Crystal & Case & Theory & Remark & Result \\
\hline
amorphous Al2O3 with 7.2 OH per nm² & surface Al atom (bonded to 6 O; 2.8 Å below the surface's top heavy atom) & r2SCAN on r2SCAN+rVV10 geometries & one small patch, and a learned potential made the glass; the surface is metastable, as it has a lower form & Bader atomic charge q(Al) in the electronic ground state 2.51 e; Al Bader charge (core-hole state, incl. hole charge) 2.97 e \\
one Al adatom on free-standing monolayer 1T-PtSe2 with one Pt vacancy & where it lands from above & r2SCAN+rVV10 & - & Bader charge of Al 1.20 e; atomic moment of aluminum by Hirshfeld analysis 0.01 μ_B; net spin magnetization 1 μ_B; r_min(Al–Se) 2.45 angstrom; r_min(Al–Pt) 2.81 angstrom \\